crystal & symmetry & case & functional & result \\
\hline
Remeika phase Ca$_3$Co$_4$Sn$_{13}$ & - & recoil-free γ-ray resonance absorption by tin-119 & r²SCAN & average Mössbauer isomer shift (IS) referenced to CaSnO$_3$ or SnO$_2$ 2.23 mm/s \\
C2 In1 Zr4 & #166 & - & r²SCAN & ⟨V$_{Bader}$⟩(Zr) 16.7 Å^3; ⟨V$_{Bader}$⟩(In) 29.3 Å^3; ⟨V$_{Bader}$⟩(C) 14.8 Å^3 \\